{"formula": "gas-phase bond fission of RuCl3(OH) yielding RuCl2(OH) + Cl", "xc": "PBE0-D3(BJ)//ωB97X-D3(BJ)", "remark": "not checked against measurements; a ground state's spin is unsure", "bond dissociation energy at 0 K [eV]": 2.50}
{"formula": "sapphire (Al2O3)", "case": "interstitial Co atom (Co(i)), total magnetic moment 0 μB for q = -1 and 1 μB for q = -2", "xc": "DD-r2SCAN", "remark": "a lower electronic state was found; one vibration describes it poorly; from an extrapolated curve; such values missed their lab check", "Huang–Rhys factor in charge state -2, starting from the geometry of charge state -1": 75}
{"formula": "wurtzite AlN with Sc on 33.3% of the cation sites", "case": "(0001) film at +1% biaxial strain, one quasi-random Al32Sc16N48 cell", "xc": "DFT-LDA", "remark": "the same calculation in r2SCAN+rVV10 missed its lab check", "kt2 (electromechanical coupling) [%]": 34.1}
{"formula": "a free-standing (100) film of 8 cation layers cut from tetragonal (P42/nmc) HfO2", "case": "indexed on a 3.6 × 3.6 × 5.2 Å cell, with 1 × (3 O replaced by 2 N) on each face per 37 Å² cell", "xc": "r2SCAN on r2SCAN+rVV10 geometries", "remark": "not checked against measurements; it may have no barrier to the lower form; only metastable", "surface formation energy (mean of both faces, relative to the crystal and free NH3 and H2O at 0 K) [J/m²]": 3.6, "excess energy over the bulk monoclinic (P21/c) polymorph and free NH3 and H2O molecules at 0 K [meV per cation]": 1177.6, "size of the vacuum-level shift from one face to the other [eV]": 0.00}
{"formula": "NH2 on IrAl(110) with mixed Al/Ir termination", "case": "A = 1.02 nm²", "xc": "rev-vdW-DF2", "remark": "the surface itself rearranges", "electron work function at a surface coverage of 11.7 nm⁻² [eV]": 2.77, "mean Bader charge per adsorbate at 11.7 per nm² [e]": -0.61, "electron work function at a surface coverage of 13.7 nm⁻² [eV]": 2.99, "mean Bader charge per adsorbate at 13.7 per nm² [e]": -0.65, "electron work function at a surface coverage of 15.6 nm⁻² [eV]": 3.06, "mean Bader charge per adsorbate at 15.6 per nm² [e]": -0.65}
{"formula": "As2Se3 glass", "case": "reaction As-Se + H2O → As-OH + H-Se of one molecule with one As-Se bond, single reaction site picked for a low TS: breaking bond 2.52 Å, first shell of attacked As 3 Se, first shell of leaving Se 2 As, angle at leaving atom 87°", "xc": "r2SCAN+rVV10", "remark": "a learned potential made the glass; includes a lasting rearrangement of the glass", "ΔE_ZPE (free gas + empty glass → pre-reactive complex) [eV]": 0.06, "zero-point correction to E_TS, with the free gas and the empty glass as reference [eV]": -0.06, "zero-point energy correction to the reaction energy (relative to the free gas and the empty glass) [eV]": -0.03}
{"formula": "HCl/GaAs(100)-(2×2), As dimers with one H apiece", "case": "associative (non-dissociative) adsorption at 0.78 nm⁻²", "xc": "r2SCAN+rVV10", "shortest non-bonded adsorbate H to surface As distance [angstrom]": 2.38, "largest change in Cl–H bond distance upon adsorption [angstrom]": 0.031}
{"formula": "amorphous SiO2 film surface with an areal OH density of 4.1/nm²", "case": "reaction O-H* + Ru(dmbd)(CO)3 → O-Ru(CO)3(dmbd·H)* (Ru(dmbd)(CO)3 = tricarbonyl(2,3-dimethylbutadiene)ruthenium) at a full inhibitor layer of butylphosphonic acid (bound by BuPO3H2 + OH* → PC4H10O3* + H2O; 3.4 per nm²), supercell area 1.45 nm², p_gas = 10 Pa", "xc": "transition-state theory on HSE06-D3(BJ)//r2SCAN+rVV10", "remark": "not checked against measurements; from a constrained structure, not a true saddle; one patch of a glass that a learned potential made; the final products' energy is unknown; the slab has a lower form; with estimated vibrations", "log10(net TOF / s⁻¹) at 150 °C, without competing reactions": -58.3, "log10(net TOF / s⁻¹) at 250 °C, without competing reactions": -47.4, "log10(net TOF / s⁻¹) at 350 °C, without competing reactions": -39.9}
{"formula": "amorphous In-Ga-Zn oxide (In:Ga:Zn = 3:2:1)", "case": "Ga atom (bonded to 4 O; 3.18 Å from the defect) at interstitial H (charge -1; as a hydroxyl; nearest metals In at 2.6 Å, In at 2.7 Å, In at 2.9 Å, In at 2.9 Å and Ga at 3.2 Å)", "xc": "HSE06 on r2SCAN geometries", "remark": "such values missed their lab check; a learned potential made the glass; it may ionize in a larger cell; metals trap two of the electrons, and in HSE06 such forms are almost never as stable as charge +1", "NQCC C_Q for Ga-71 [MHz]": 21.5}
{"formula": "gaseous Rh(hfac)(CO)2", "case": "name: dicarbonyl(hexafluoroacetylacetonato)rhodium", "xc": "ωB97M-V without VV10//ωB97X-D3(BJ)", "remark": "not checked against measurements", "electronic contribution to the mean static polarizability [Å³]": 20.4}
{"formula": "gaseous AuCl(N2)⁻", "case": "doublet, in loosely held pieces, anion of: chloro(dinitrogen)gold", "xc": "ωB97X-D3(BJ)", "R_Au–Cl [angstrom]": 2.419}
{"formula": "bare W(110)", "case": "reaction Ru(tmm)(CO)3 → Ru(tmm)(CO)3* (between the inhibitors; Ru(tmm)(CO)3 = tricarbonyl(trimethylenemethane)ruthenium) at a full inhibitor layer of (dimethylamino)trimethylsilane (bound by SiMe3(NMe2) → SiC5H14N* + ½ H2; 2.0 per nm²), 1.48 nm² cell", "xc": "optB88-vdW//r2SCAN+rVV10", "remark": "not checked against measurements", "final-state energy with products adsorbed, relative to reactants at infinite separation [eV]": -1.78}
{"formula": "entrance-channel complex of the gas-phase Al(CH3)3 + AlI3 → Al(CH3)2I + Al(CH3)I2 exchange reaction", "case": "S = 0", "xc": "ωB97X-D3(BJ)", "aluminum–carbon distance for the bond that the reaction forms [angstrom]": 2.25, "bond order (Mayer) of the Al–C bond formed on going from reactants to products": 0.56}
{"formula": "fcc Cu", "case": "diffusion of the Pd(Cu)-V(Cu) complex, path: the lowest for long-range travel", "xc": "DFT (r2SCAN)", "remark": "a rival form or path lies close; the same calculation in PBEsol missed its lab check", "migration volume (positive if pressure raises the barrier) [Å³]": 1.0, "biaxial strain sensitivity of the activation energy for migration, (111) plane, tension positive, signed minimum over orientations [meV/%]": -36, "strain derivative of the migration barrier for biaxial strain in the (111) plane (tensile positive), maximum over orientations [meV/%]": 9, "min. dE_m/dε over orientations (uniaxial stress ∥ [100], tensile ε > 0) [meV/%]": -64, "upper limit over orientations of the slope of hopping barrier versus tensile strain, uniaxial loading along [100] [meV/%]": 29}
{"formula": "perovskite TbScO3", "case": "stress-free, space group Pnma", "xc": "r2SCAN+rVV10", "remark": "not checked against measurements", "Sc effective coordination number": 6, "largest scandium shift from the ideal position [angstrom]": 0.00, "largest oxygen shift from the ideal position [angstrom]": 0.75}
{"formula": "interstitial hydrogen in amorphous indium gallium zinc oxide (In:Ga:Zn = 1:1:2)", "case": "charge -1 (hydroxyl), O–Zn bond lengths 2.06 and 2.12 Å, O–In 2.20 Å, H to next O 1.64 Å", "xc": "DFT (r2SCAN)", "remark": "a learned potential made the glass; this method's wavenumbers just missed their lab check", "O-H stretching mode frequency (harmonic) [1/cm]": 3078, "R_O-H [angstrom]": 0.995, "q_Bader(H) [e]": 0.61}